DFT results

G₀W₀@r2SCAN, with spin-orbit coupling where it matters, at 300 K run on BaTa2O6 (P4/mmm) finished: density-of-states mass of the electrons by G0W0 = 0.67 mₑ
G₀W₀@r2SCAN, with spin-orbit coupling where it matters, at 300 K run on As3In3TeZn (R3m), start: r²SCAN, carriers: electrons finished: density-of-states mass of the electrons by G0W0 = 0.05 mₑ